Computed values

| formula | symmetry | theory | volume [Å³ per atom] |
|---|---|---|---|
| In5Se | C2/m | r²SCAN+rVV10 | 27 |
| CuTa16Mo7O48 | C2/m | r²SCAN+U | 12 |
| As2Ca5O2 | Ima2 | DFT (r2SCAN) | 22 |
| B4BiTaTi2 | Pmmn | r²SCAN+rVV10 | 12 |